First-principles data

| compound | space group | theory | result |
|---|---|---|---|
| Ba3 Ga12 La5 | P-6m2 | r2SCAN+rVV10 | D_calc 5.76 g/cm^3; energy above the convex hull of competing phases 14 meV per atom; cohesion energy 3.92 eV per atom; DOS(EF) 0.55 per eV per atom |
| F7 Ge2 Nb1 O1 | Pc | r2SCAN+rVV10 | D_calc 4.04 g/cm^3; energy above the convex hull of competing phases 4 meV per atom; cohesion energy 4.88 eV per atom |
| In1 Mg2 O16 Sb1 Te1 Zn7 | C222_1 | hybrid DFT (HSE06) | D_calc 5.87 g/cm^3 |
| Cs1 N4 O2 Pa3 | P-3m1 | r2SCAN+rVV10 | D_calc 9.63 g/cm^3; energy above the convex hull of competing phases 15 meV per atom; cohesion energy 7.00 eV per atom |
| Al3 H1 Na4 O12 Si3 | P-43n | DFT (r2SCAN) | D_calc 2.25 g/cm^3; energy above the convex hull of competing phases -12 meV per atom; cohesion energy 5.60 eV per atom |
| Ge3SeS2 | C2/m | r2SCAN+rVV10 | D_calc 4.50 g/cm^3; energy above the convex hull of competing phases 22 meV per atom; cohesion energy 3.76 eV per atom |
| Al1 Ca1 Mn1 O4 | Pc | r2SCAN+U | D_calc 4.39 g/cm^3 |
| Ag1 Ga1 P2 S6 | P2_1 | r2SCAN+rVV10 | D_calc 3.49 g/cm^3; energy above the convex hull of competing phases 19 meV per atom; cohesion energy 3.57 eV per atom |
| Ba1 Hg1 K2 Te2 | P-3m1 | r2SCAN+rVV10 | D_calc 5.17 g/cm^3; energy above the convex hull of competing phases 51 meV per atom; cohesion energy 2.89 eV per atom |
| Cs1 K2 Se4 V1 | Pnma | r2SCAN+rVV10 | D_calc 3.73 g/cm^3; energy above the convex hull of competing phases -4 meV per atom; cohesion energy 3.57 eV per atom |
| Mg3 Ni20 Si6 | Fm-3m | DFT (r2SCAN) | D_calc 6.84 g/cm^3; energy above the convex hull of competing phases 101 meV per atom; cohesion energy 4.67 eV per atom; DOS(EF) 0.63 per eV per atom |
| Ca8Gd15AuO32 | C2/m | DFT (r2SCAN) | D_calc 6.19 g/cm^3; energy above the convex hull of competing phases 93 meV per atom; cohesion energy 6.40 eV per atom |